Within scalar-relativistic r2SCAN, a neutral Ne atom interacting with a neutral Bi atom in vacuum (lowest electronic state found) is found to have a HOMO level at 3.25 Å separation of -5.45 eV and a HOMO level at 3.5 Å separation of -5.51 eV.
Within ωB97M-V//r2SCAN+rVV10, the reaction C4H10O3P* + H2O → BuPO3H2 + OH* at a full inhibitor layer of butylphosphonic acid (bound by BuPO3H2 + OH* → PC4H10O3* + H2O; 3.4 per nm²) on amorphous TiO2 film surface with an areal OH density of 4.1/nm² (1.46 nm² cell) (remark: r2SCAN+rVV10 missed its lab check on layers' densities and losses; an unconfirmed saddle; one patch of a glass that a learned potential made; the products lie above the transition state; the saddle covers only an earlier part of the step; the saddle covers only part of the step; the top comes before the co-reactant splits) is found to have a ΔE‡ (from the adsorbed state) of 0.69 eV and an ETS relative to the separated reactants of 0.10 eV.
Mn_Ge in Ge-I (net spin 3 μB at charge 0 and 4 μB at charge -1) was studied in HISS (remark: may be a broken-symmetry spin state; such values missed their lab check), where its Eem^vert (e⁻ capture, initial q = 0) equals 0.77 eV, its vertical photoionization energy for electron emission from charge state -1 equals 0.88 eV, its vertical emission energy for radiative capture of a hole by the defect in charge state -1 equals 0.18 eV and its E_opt (vertical), hole photoionization to the valence band from charge 0 equals 0.30 eV.
Within ωB97M-V/SMD//B3LYP-D4 with no outer waters, the aqueous conversion of [Pb(C3H4N2)(OH)(H2O)2]⁺ (distorted seesaw, singlet, ligand bound by 1 ring N, protonated at ring N) to [Pb(C3H4N2)(OH)]⁺ (bent, singlet, ligand bound by 1 ring N, protonated at ring N) (balanced by liquid water; ligand, in any protonation state: pyrazole) (remark: not checked against measurements) is found to have a change in standard Gibbs free energy at 25 °C of 6.5 kJ mol⁻¹.
Within optB88-vdW//rev-vdW-DF2, the reaction N2* → 2 N* on Ru(10-15) (remark: not checked against measurements) is found to have a ΔrE for separately adsorbed species of -1.29 eV.
S on O's site in wurtzite BeO in P63mc was studied in hybrid DFT (HSE06) (remark: a charge may not be stable), where its zero-phonon line for electron capture in charge state +1 equals 8.03 eV, its lattice relaxation energy for electron capture by the +1 charge state equals 1.44 eV, its average phonon energy for electron capture in charge state +1 equals 94 meV, its lower-bound estimate of the Huang–Rhys parameter S for electron trapping in charge state +1 equals 15.4, its classical barrier for electron capture by multiphonon emission at a center of charge +1 equals 7.53 eV and its peak emission energy Eem for electron capture at charge +1 (if radiative) equals 6.59 eV.
HfCl4 adsorbed on a full inhibitor layer of trimethoxy(propyl)silane (bound by Si(nPr)(OMe)3 + H* → SiC5H13O2* + CH4O; 1.6 per nm²), less one molecule per cell, on amorphous Ta2O5 film surface with an areal OH density of 4.7/nm² (1.27 nm² cell) was studied in r2SCAN+rVV10 (remark: not checked against measurements; one patch of a glass that a learned potential made; the slab has a lower form), where its adsorption energy for molecular (undissociated) adsorption, negative if favourable equals -1.85 eV.
Within DFT (r2SCAN), a Zn atom (with a share of the trapped electrons; neighbours O at 2.03, 2.03 and 2.04 Å; nearest metal Ga at 2.40 Å; 2.83 Å from the defect) at interstitial H (charge -1; as a hydroxyl; nearest metals Ga at 2.4 Å, Ga at 2.6 Å, Ga at 2.6 Å, Ga at 2.8 Å and Zn at 2.8 Å) in amorphous GaZnO_x (Ga/Zn = 5/1) (remark: not checked against measurements; a learned potential made the glass; it may ionize in a larger cell; metals trap two of the electrons, and in HSE06 such forms are almost never as stable as charge +1; includes a lasting rearrangement of the glass; without the cell's charged background, about 0.2 eV higher per unit of positive charge; with the core hole its sign may differ) is found to have an initial-state chemical shift of the Zn 1s binding energy from its mean in the defect-free film of 0.36 eV and an initial-state Zn 1s core-level shift (CLS) from the same atom's binding energy in the pristine structure of -0.19 eV.
Within DFT (r2SCAN), an O atom (bonded to 1 In and 2 Ga; 3.25 Å from the defect) at an O vacancy (charge 0; the missing O was bonded to 2 In and 1 Ga; nearest metals Ga at 1.6 Å, In at 1.7 Å, In at 2.2 Å, Zn at 3.8 Å and In at 3.9 Å) in amorphous multicomponent oxide with In, Ga and Zn cations in a mole ratio of 2:1:1 (remark: such values missed their lab check; a learned potential made the glass) is found to have a ¹⁷O NMR quadrupolar coupling parameter C_Q of 4.54 MHz and a ηQ of 0.48.
SiCl on (131)-oriented C54 TiSi2 with a mixed Si/Ti terminating layer (crystal axes chosen so that a < b < c) was studied in rev-vdW-DF2 (remark: some starts fell apart, so it may be short-lived), where its Bader net charge Q_ads equals -0.42 e, its adsorbate-induced work function change, one adsorbate per 1.11 nm² equals 0.33 eV and its upper end of the adsorbate's harmonic vibrational spectrum equals 519 cm⁻¹.
the reaction NbCp2* → Nb(cyclo[CCHCHCHCH])(Cp)* + H* on Si-terminated NbSi2(10-12) was studied in rev-vdW-DF2, where its C–H distance in the transition state, breaking bond equals 1.61 angstrom, its TS imaginary mode frequency with a frozen slab (absolute value) equals 484 cm⁻¹, its q_ads(TS), net Bader charge equals -0.03 e and its ZPE difference between transition state and initial state equals -0.12 eV.
Within B2GP-PLYP-D3(BJ)//ωB97X-D3(BJ), the gas-phase dissociation SeH(OEt) → SeH + OEt (remark: not checked against measurements; a structure keeps a stray imaginary mode) is found to have a BDE(0 K) of 2.13 eV.
Within r2SCAN ΔSCF on HSE06 geometries, an O atom (bonded to 3 Al at 1.80 to 1.96 Å; 2.7 Å from the defect's centre; 2.6 Å into the amorphous Al2O3 from the interface) at an O vacancy (charge +2; 3.3 Å into the amorphous Al2O3 from the interface) in a stack of Al2O3-covered, cation-terminated In0.5Ga0.5As(001) (remark: atoms' shifts narrowly missed their lab check; one small model of the interface; the alloy is an ordered stand-in) is found to have a change in the same atom's O 1s binding energy on introducing the defect of 1.56 eV.
the gas-phase reaction ReBr3 → ReBr2 + Br was studied in a collision-limit estimate on PBE0-D3(BJ) (remark: not checked against measurements), where its upper-bound log10 k(p→∞) at 200 °C, with k in s⁻¹ equals -13.7, its upper-bound log10 k(p→∞) at 300 °C, with k in s⁻¹ equals -8.6 and its upper-bound log10 k(p→∞) at 400 °C, with k in s⁻¹ equals -5.1.
A Ga atom (bonded to 4 O; 3.58 Å from the defect) at an O vacancy holding two H (charge +2; as one H on metal and a hydroxyl; the missing O was bonded to 1 Ga and 3 Zn; nearest metals Ga at 1.8 Å, Zn at 2.1 Å, Zn at 2.3 Å, Zn at 2.8 Å and Zn at 3.3 Å) in amorphous multicomponent oxide with In, Ga and Zn cations in a mole ratio of 1:3:6 was studied in DFT (r2SCAN) (remark: not checked against measurements; a learned potential made the glass; the structure isn't a minimum in HSE06; without the cell's charged background, about 0.2 eV higher per unit of positive charge; with the core hole its sign may differ), where its initial-state chemical shift of the Ga 1s binding energy from its mean in the defect-free film equals 0.20 eV and its initial-state Ga 1s core-level shift (CLS) from the same atom's binding energy in the pristine structure equals 0.04 eV.
The reaction InCl3* + DME(g) → InCl3(DME)* (DME = 1,2-dimethoxyethane) at a top In atom (originally bonded to 5 O) on clean In2O3(111), bixbyite (D5_3) structure (1.78 nm² cell) was studied in HSE06-D3(BJ)//r2SCAN+rVV10 (remark: not checked against measurements; a state may be metastable; the last uptake includes an O atom's return to its site), where its reaction energy of ligand uptake equals -1.10 eV.